When ordered Ba0.5Sr0.5Hf0.5Zr0.5O3 [#4] is calculated with r2SCAN meta-GGA, the one-dimensional rms displacement of Ba atoms at 0 K is 0.036 Å, the one-dimensional rms displacement of Sr atoms at 0 K is 0.045 Å, the one-dimensional rms displacement of Hf atoms at 0 K is 0.027 Å, the one-dimensional rms displacement of Zr atoms at 0 K is 0.031 Å and the one-dimensional rms displacement of O atoms at 0 K is 0.062 Å.

We ran r2SCAN meta-GGA on CrNdOS2 [#12] and found that its one-dimensional rms displacement of Nd atoms at 0 K is 0.033 Å, its one-dimensional rms displacement of Cr atoms at 0 K is 0.040 Å, its one-dimensional rms displacement of O atoms at 0 K is 0.053 Å and its one-dimensional rms displacement of S atoms at 0 K is 0.048 Å.

When C15 Fe2Zr is calculated with r2SCAN meta-GGA, the one-dimensional rms displacement of Zr atoms at 0 K is 0.036 Å and the one-dimensional rms displacement of Fe atoms at 0 K is 0.039 Å.

When TlBe2(BO3)F2 [R32] is calculated with r2SCAN meta-GGA, the one-dimensional rms displacement of Tl atoms at 0 K is 0.046 Å, the one-dimensional rms displacement of Be atoms at 0 K is 0.061 Å, the one-dimensional rms displacement of B atoms at 0 K is 0.054 Å, the one-dimensional rms displacement of O atoms at 0 K is 0.059 Å and the one-dimensional rms displacement of F atoms at 0 K is 0.075 Å.

We ran r2SCAN meta-GGA on CuLa2P2O [#12] and found that its one-dimensional rms displacement of La atoms at 0 K is 0.034 Å, its one-dimensional rms displacement of Cu atoms at 0 K is 0.046 Å, its one-dimensional rms displacement of P atoms at 0 K is 0.051 Å and its one-dimensional rms displacement of O atoms at 0 K is 0.058 Å.

We ran r2SCAN meta-GGA on FeAg2GeSe4 [#31] and found that its one-dimensional rms displacement of Ag atoms at 0 K is 0.055 Å, its one-dimensional rms displacement of Fe atoms at 0 K is 0.050 Å, its one-dimensional rms displacement of Ge atoms at 0 K is 0.043 Å and its one-dimensional rms displacement of Se atoms at 0 K is 0.046 Å.

We ran r2SCAN meta-GGA on CrB2 [P63/mmc] and found that its one-dimensional rms displacement of Cr atoms at 0 K is 0.034 Å and its one-dimensional rms displacement of B atoms at 0 K is 0.051 Å.

We ran r2SCAN meta-GGA on NaGaO2 [R-3m] and found that its one-dimensional rms displacement of Na atoms at 0 K is 0.057 Å, its one-dimensional rms displacement of Ga atoms at 0 K is 0.035 Å and its one-dimensional rms displacement of O atoms at 0 K is 0.052 Å.

We ran r2SCAN meta-GGA on Sn3O4 [#55] and found that its one-dimensional rms displacement of Sn atoms at 0 K is 0.037 Å and its one-dimensional rms displacement of O atoms at 0 K is 0.058 Å.

When ordered ZrSb0.5P0.5 [#194] is calculated with r2SCAN meta-GGA, the one-dimensional rms displacement of Zr atoms at 0 K is 0.036 Å, the one-dimensional rms displacement of Sb atoms at 0 K is 0.034 Å and the one-dimensional rms displacement of P atoms at 0 K is 0.044 Å.

When MgK4Br6 [#167] is calculated with r2SCAN+rVV10, the one-dimensional rms displacement of K atoms at 0 K is 0.069 Å, the one-dimensional rms displacement of Mg atoms at 0 K is 0.062 Å and the one-dimensional rms displacement of Br atoms at 0 K is 0.054 Å.

We ran r2SCAN meta-GGA on Zn2Pr [#74] and found that its one-dimensional rms displacement of Pr atoms at 0 K is 0.040 Å and its one-dimensional rms displacement of Zn atoms at 0 K is 0.049 Å.

We ran r2SCAN meta-GGA on WTa3 [#123] and found that its one-dimensional rms displacement of Ta atoms at 0 K is 0.029 Å and its one-dimensional rms displacement of W atoms at 0 K is 0.028 Å.

We ran r2SCAN meta-GGA on Cr5GaSe8 [#216] and found that its one-dimensional rms displacement of Ga atoms at 0 K is 0.043 Å, its one-dimensional rms displacement of Cr atoms at 0 K is 0.044 Å and its one-dimensional rms displacement of Se atoms at 0 K is 0.041 Å.

We ran r2SCAN meta-GGA on Ga2Sr3N4 [#52] and found that its one-dimensional rms displacement of Sr atoms at 0 K is 0.042 Å, its one-dimensional rms displacement of Ga atoms at 0 K is 0.038 Å and its one-dimensional rms displacement of N atoms at 0 K is 0.060 Å.

When CrLi3O4 [#19] is calculated with r2SCAN+U, the one-dimensional rms displacement of Li atoms at 0 K is 0.083 Å, the one-dimensional rms displacement of Cr atoms at 0 K is 0.040 Å and the one-dimensional rms displacement of O atoms at 0 K is 0.061 Å.